Computed values

When fcc thorium (relaxed from fcc) is calculated with r2SCAN+rVV10, the computed bandgap is 0.00 eV. In the lab, it shows a band gap of 0 eV (a metal, no gap). When CdCo2O3 (C2/m) (+1% (001) biaxial strain) is calculated with PET-OMat-S (machine-learned potential) (remark: doubtful), the average volume per atom is 11.2 Å³/atom. When RbAgF3 (Pm-3m) is calculated with SevenNet-0 (machine-learned potential), the formation energy per atom is -1.84 eV per atom. We ran MACE-MPA-0 (machine-learned potential) on cubic STO (Pm-3m) (-4.5% (001) biaxial strain) and found that its energy relative to the unstrained structure is 63.13 meV/atom and its average of the two in-plane principal stresses (tension taken as positive) is -20.15 GPa. We ran LAK on CuInCr2Se6 (R3) and found that its magnetic moment per atom is 0.43 μB per atom. When PtSSe (Cm) (at the lattice parameters of SnSSe) is calculated with rVV10, the average distance from each atom to its closest neighbor is 2.516 Å and the average Pt-site bond length (6 nearest neighbors) is 2.538 Å. When TiPdAlAs (Pmn2_1) (+1.6% axial strain in the [010] direction) is calculated with PET-MAD-S 1.6 (machine-learned potential), the average volume per atom is 17.1 Å³/atom. We ran PET-MAD-S 1.6 (machine-learned potential) on MgScSe2I (I-4m2) and found that its average volume per atom is 29.6 Å³/atom. We ran SevenNet-l3i5 (machine-learned potential) on CdSnGe2O4 (Cm) (remark: doubtful: it includes the strain energy of another functional's geometry) and found that its formation energy per atom is -1.03 eV per atom. When BaAl2ZrO6 (I-42m) is calculated with rSCAN, the reciprocal of the direction-averaged inverse hole effective mass is 1.027 m0. We ran RPBE on NiAl2 (I4/mmm) (+1% (001) biaxial strain) and found that its DOS within ~0.2 eV of EF is 0.260 states/eV per atom, its mean carrier speed at the Fermi energy is 8.231 10⁵ m/s, its energy relative to the unstrained structure is 1.998 meV/atom and its average of the two in-plane principal stresses (tension taken as positive) is 2.021 GPa. When Ba2PbSnF8 (P4mm) is calculated with PBE+D3(BJ), the reciprocal of the direction-averaged inverse hole effective mass is 1.944 m0. We ran PET-OMat-S (machine-learned potential) on NiCr2Se4 (Fd-3m) (remark: without LO-TO splitting) and found that its highest Γ-point phonon frequency is 264 cm⁻¹. When SnPbGe2 (Pmn2_1) (-1% (001) biaxial strain) is calculated with r²SCAN, the lattice constant a is 4.359 Å, the b lattice parameter is 8.731 Å, the lattice constant c is 6.294 Å, the mass density is 6.532 g/cc, the average distance from each atom to its closest neighbor is 2.667 Å and the d_min(Pb–first shell) is 2.719 Å. When Cs3LuCl3Br3 (R3m) (0.5 GPa) is calculated with PBEsol, the lattice constant a is 8.186 Å, the lattice constant c is 20.69 Å, the mass density is 3.816 g/cc, the average distance from each atom to its closest neighbor is 2.868 Å, the d_min(Br–first shell) is 2.710 Å and the longest Br bond length in the first coordination shell is 2.710 Å. When HfTiNb2O8 (I-42m) is calculated with mBJ, the maximum site-projected spin moment is 0.899 μB. We ran WC on BaSrHf2O6 (Fm-3m) (remark: doubtful: it includes the strain energy of another functional's geometry) and found that its formation energy per atom is -3.59 eV per atom. We ran PBE on a sheet of tin(IV) selenide (SnSe2) and found that its lowest zone-center optical phonon frequency (negative if imaginary) is 110.5 cm⁻¹. When PbTaTe3 (P6_3/mmc) is calculated with PBEsol, the average volume per atom is 28.9 Å³/atom. When Pb4Zn2SeTe5 (Pm) (-0.8% (010) biaxial strain) is calculated with PBE, the average volume per atom is 34.2 Å³/atom. We ran PBEsol on B2NP (R-3m) and found that its mass density is 3.634 g/cc, its average distance from each atom to its closest neighbor is 1.914 Å, its lattice constant a is 2.678 Å, its lattice constant c is 14.70 Å and its average B-site bond length (6 nearest neighbors) is 1.980 Å. When clausthalite (lead(II) selenide) (+3% axial strain along [110] at fixed cross-section) is calculated with GFN1-xTB (tight binding), the energy relative to the unstrained structure is 11.47 meV/atom and the stress along the uniaxial loading direction (positive for tension) is 4.597 GPa. We ran PW91 on KNaZn2F6 (Fm-3m) (+3% axial strain in the [001] direction) and found that its electron band mass is 0.46 m0. We ran PBEsol on ZrTi3O8 (Cmmm) and found that its computed lowest direct bandgap is 2.032 eV.